GGA-PBEsol predicts that monoclinic BaLi2HfSe3S in Cm, no. 8 has a hole mass (harmonic mean over directions) of 0.773 m_e, a shear modulus (Hill average) of 13.35 GPa, a Young's modulus (Hill average) of 35.53 GPa, a Poisson's ratio (Hill average) of 0.331 and a longitudinal speed of sound in a polycrystal of 3.283 km/s.
HSE gives tetragonal SrSnN2 in I-42d, no. 122 (on the lattice of CaSnN2) a mean distance to the nearest neighbour of 2.131 Å and a mean distance from the Sr site to its 4 nearest neighbours of 2.459 Å.
GGA-PBEsol predicts that trigonal Ru3Rh2Pt in P3m1, no. 156 has a density of states within about 0.2 eV of the Fermi level of 1.109 states/eV per atom, a shear modulus (Hill average) of 175.8 GPa, a Young's modulus (Hill average) of 445.0 GPa, an elastic constant C11 of 589.9 GPa, an elastic constant C12 of 203.0 GPa and an elastic constant C13 of 165.8 GPa.
mBEEF predicts that As4S3O in P1 (+3% biaxial strain in the (001) plane) has a calculated smallest direct gap of 0.699 eV.
GGA-PBEsol gives hexagonal Y2TeS in P6_3/mmc, no. 194 a volume of 23.9 Å³ per atom.
DD-RSH-CAM gives orthorhombic cadmium metatantalate in Imm2, no. 44 (on the lattice of ZnTa2O6) a calculated smallest direct gap of 5.539 eV.
r²SCAN gives BaCo2F6 in P-31m (+2.4% uniaxial strain along [11-20], other dimensions held) a largest spin moment on one atom of 2.704 μB, an energy relative to the unstrained cell of 2.631 meV/atom and a uniaxial stress, positive in tension of 2.241 GPa.
r²SCAN predicts that hexagonal lanthanum indate in P6_3/mmc, no. 194 (-3% uniaxial strain along [11-20], other dimensions held) has a mean distance to the nearest neighbour of 2.154 Å, a shortest distance from La to its first shell of neighbours of 2.401 Å and a longest distance from La to its first shell of neighbours of 2.419 Å.
r²SCAN predicts that monoclinic RbTaSI4 in C2, no. 5 has a volume of 39.5 Å³ per atom.
r2SCAN+rVV10 gives triclinic Hg6S2TeSe3 in P1, no. 1 an energy of formation of -0.21 eV per atom.
mTASK predicts that tI16-B2CO has a calculated band gap of 4.23 eV.
HSE gives Ru3As2 in P-3m1 (on the lattice of Ru3P2) (remark: without LO-TO splitting) a top optical phonon of 375 cm⁻¹.
r²SCAN gives triclinic Ba4Si2Se3S5 in P1, no. 1 (remark: doubtful) a hole mass (harmonic mean over directions) of 0.580 m_e.
RPA@r2SCAN predicts that cubic HfAuIn in F-43m, no. 216 has an energy of formation of -0.40 eV per atom.
GGA-PBEsol gives trigonal Mn9CoPt2 in P-3m1, no. 164 (remark: not the ground state; doubtful) an energy of mixing from Mn3Co and Mn3Pt in the Pm-3m structure of 5.669 meV/atom.
LAK gives triclinic GePb2Si2C4Sn in P1, no. 1 (remark: doubtful: it includes the strain energy of another functional's geometry) an energy of mixing from GeSi4C4Sn and GePb4C4Sn in the I-4 structure of 49.79 meV/atom.